Computed values

[PBEsol on r2SCAN geometries] β-Si3N4(0001) with 6.0 NH2 and 6.0 NH per nm², after 4.0 exchanges per nm² of NH2 for Cl, one impact of a neutral 25 eV Ar atom, incident along the normal, on a line that passes 1.45 Å from Cl 0.3 Å above the top and 1.65 Å from H 0.8 Å below the top, slab at 0 K, at the moment of the greatest force on the projectile (remark: not checked against measurements; one trajectory, not a mean): potential energy change ΔE_pot from the resting slab and far-off projectile = 8.56 eV
[PBEsol on r2SCAN geometries] clean Si(100)-p(2×2) (buckled dimers) + 8.5 F/nm², one impact of a neutral 25 eV Ar atom, perpendicular incidence, target point 0.1 Å from the highest Si, line 0.78 Å from F lying 1.4 Å above the top and 0.10 Å from Si lying at the top, substrate at 0 K, snapshot at the projectile's force maximum (remark: not checked against measurements; one trajectory, not a mean): potential energy change ΔE_pot from the resting slab and far-off projectile = 7.11 eV